Simulation summary

## ordered Sn₁.₅GeSi₀.₅N₄ [Imm2], Ga atom occupying a Ge lattice site, site fraction 1/4
DFT (PBE) results
energy of substitution: 0.52 eV

## InSc₅N₆ [P3̄m1], C atom occupying a N lattice site (site 3 of 3), site fraction 1/18
SevenNet-l3i5 (machine-learned potential) results
energy of substitution: 3.01 eV

## SnZnCu₂S₄ [I4̄], Sb atom occupying a Sn lattice site, site fraction 1/4
LAK results
remark: doubtful: it includes the strain energy of another functional's geometry
energy of substitution: 1.49 eV

## Mo4S3Se5 [P3m1], P substituting for S (site 3 of 3), 1 in 9
DFT (LDA) results
remark: doubtful: it includes the strain energy of another functional's geometry
energy of substitution: 1.67 eV

## ordered Ge₀.₇₅Si₀.₂₅O₂ [C2], Al atom occupying a Ge lattice site (site 2 of 2), site fraction 1/6
DFT (PBEsol) results
energy of substitution: -0.76 eV

## PtSeTe [Cm], S atom occupying a Se lattice site (site 2 of 3), site fraction 1/9
DFT (PBEsol) results
energy of substitution: 0.15 eV

## Al₆NbTi [C2/m], Ga atom occupying an Al lattice site (next to 8 Al, 1 Nb and 3 Ti), site fraction 1/18
PET-OMat-S (machine-learned potential) results
energy of substitution: 0.11 eV

## ordered Ga₀.₈Al₀.₂P [Cm], As atom occupying a P lattice site (site 4 of 5), site fraction 1/15
DFT (PBEsol) results
energy of substitution: 0.29 eV

## ordered Ge₀.₂₅Si₀.₇₅O₂ [Cmmm], Sb atom occupying a Si lattice site (site 1 of 2), site fraction 1/6
DFT (PBE) results
remark: doubtful: it includes the strain energy of another functional's geometry
energy of substitution: 7.35 eV

## ordered Si₀.₅Ge₀.₅ [P1], Mg atom occupying a Si lattice site (site 3 of 6), site fraction 1/12
PET-OMAD-S (machine-learned potential) results
energy of substitution: 1.73 eV

## fluorite-type PtGa2 [Fm-3m], Zn substituting for Ga, 1 in 16
PET-OMat-S (machine-learned potential) results
energy of substitution: 0.21 eV

## ordered Ba₀.₅Sr₀.₅TiO₃ [I4mm], N atom occupying an O lattice site (6-fold site), site fraction 1/24
DFT (PBEsol) results
energy of substitution: 5.21 eV

## ordered Ge₀.₁₂₅Si₀.₈₇₅ [Pm], Sn atom occupying a Ge lattice site, site fraction 1/4
PET-OMAD-S (machine-learned potential) results
energy of substitution: 0.49 eV

## ordered Ga₀.₅Al₀.₅As₀.₅Sb₀.₅ [R3m], Ge atom occupying an As lattice site, +0.8% biaxial strain in the (0001) plane (indexed on the ordered cell), 1 in 7
DFT (PBEsol) results
remark: doubtful: it includes the strain energy of another functional's geometry
energy of substitution: 1.03 eV

## Au [Fm3̄m], Co substitutional, site fraction 1/27
r2SCAN+rVV10 results
energy of substitution: 1.16 eV

## TaS₂, Fe atom occupying a Ta lattice site in a sheet, site fraction 1/12
DFT (r2SCAN) results
remark: doubtful: it includes the strain energy of another functional's geometry
energy of substitution: 2.21 eV

## Au2In3Sb [R3m], Cd substituting for Au (next to 5 In and 3 Sb), 1 in 8
MACE-MPA-0 (machine-learned potential) results
energy of substitution: 0.67 eV

## Ca₂SiCO₆ [R32], Lu atom occupying a Ca lattice site, site fraction 1/8
DFT (r2SCAN) results
energy of substitution: 1.17 eV

## Ta₂HfC₃ [C2/m], O atom occupying a C lattice site (site 1 of 2), site fraction 1/15
AM05 results
remark: doubtful: it includes the strain energy of another functional's geometry
energy of substitution: -2.77 eV

## ordered Cd₀.₈Zn₀.₂S₀.₆Se₀.₄ [Cm], As atom occupying a S lattice site (site 1 of 3), site fraction 1/9
WC results
remark: doubtful: it includes the strain energy of another functional's geometry
energy of substitution: 2.30 eV

## ordered Cd₀.₅Zn₀.₅S [P3m1], Se atom occupying a S lattice site (next to 1 Cd and 3 Zn), site fraction 1/18
PET-OMAD-S (machine-learned potential) results
energy of substitution: 0.17 eV

## Ga₆As₅Bi [Cm], Ge atom occupying a Ga lattice site (site 2 of 6), site fraction 1/18
PET-OMAD-S+D3(BJ) (machine-learned potential) results
energy of substitution: 0.82 eV

## Ge11Si [P1], Al substituting for Ge (site 3 of 11), 1 in 22
DFT (PBE) results
remark: doubtful: it includes the strain energy of another functional's geometry
energy of substitution: 0.22 eV

## WGeSi [I4mm], As atom occupying a Si lattice site, site fraction 1/9
PET-OMat-S (machine-learned potential) results
energy of substitution: 0.90 eV

## Ge3C [Cm], Sb substituting for Ge (site 1 of 12), 1 in 36
DFT (LDA) results
remark: doubtful: it includes the strain energy of another functional's geometry
energy of substitution: 0.93 eV

## NiCoSi₄ [Pmmn], Al atom occupying a Si lattice site (10-fold site), site fraction 1/16
SevenNet-l3i5 (machine-learned potential) results
energy of substitution: -0.29 eV

## hcp Ag [P6₃/mmc], Zn substitutional, site fraction 1/36
DFT (PBEsol) results
energy of substitution: -0.28 eV

## RuLiN [P6₃mc], Mn atom occupying a Ru lattice site, +1.6% biaxial strain in the (0001) plane (indexed on the ordered cell), 1 in 8
DFT (PBEsol) results
remark: doubtful
energy of substitution: -0.55 eV

## ordered Sc₀.₅Al₀.₅N [C2/m], S atom occupying a N lattice site (next to 3 Al and 3 Sc), site fraction 1/24
SevenNet-0+D3(BJ) (machine-learned potential) results
energy of substitution: 1.27 eV

## Zn3P2 [Ia-3], Sn substituting for P (site 1 of 2), 1 in 16
DFT (r2SCAN) results
energy of substitution: 1.92 eV

## ScInN2 [R-3m], Mg substituting for In, under +1.6% of biaxial strain in the (0001) plane ({111} on the underlying cubic axes), 1 in 7
DFT (PBEsol) results
energy of substitution: -0.97 eV

## PbS₂ [I4/mcm], P atom occupying a S lattice site, site fraction 1/16
DFT (PBEsol) results
remark: doubtful
energy of substitution: 0.80 eV